DFT results

compound & case & functional & central Ge atomic charge (IAO) [e] & IAO charge on the leaving Si [e] \\
\hline
third transition state in the aqueous cleavage of the Ge-Si bond of Ge(OH)2F-SiH3 (a cluster model of SiGe) by F⁻ & 3 further explicit waters, etchant at 1 mol/L, associative path; at this point: H transfer & ωB97M-V/SMD//B3LYP-D4 & 1.88 & -0.13 \\